First-principles data

Formula & Case & Method & Remark & Initial-state In 1s binding energy relative to the average for indium in the defect-free film [eV] & In 1s binding energy shift in the initial-state approximation, relative to the same atom without the defect [eV] \\
\hline
amorphous ternary oxide containing indium and zinc in a mole ratio of 2 to 1 & In atom (bonded to 6 O; 3.73 Å from the defect) at interstitial H (charge -1; as a hydroxyl; nearest metals Zn at 2.4 Å, In at 2.5 Å, Zn at 2.6 Å, In at 2.8 Å and In at 3.1 Å) & r²SCAN & not checked against measurements; a learned potential made the glass; metals trap two of the electrons, and in HSE06 such forms are almost never as stable as charge +1; includes a lasting rearrangement of the glass; without the cell's charged background, about 0.2 eV higher per unit of positive charge; with the core hole its sign may differ & -0.22 & 0.19 \\